crystal & method & remark & log10(k$_{des}$/s⁻¹) at 200 °C & log10(k$_{des}$/s⁻¹) at 300 °C & log10(k$_{des}$/s⁻¹) at 400 °C \\
\hline
H$_2$O on Si/Ti-terminated Ti$_5$Si$_3$(0001) & detailed balance with unit sticking on optB88-vdW//rev-vdW-DF2 & the same calculation in rev-vdW-DF2 missed its lab check on binding energies; the program warned about an electronic state & 6.3 & 7.8 & 8.8 \\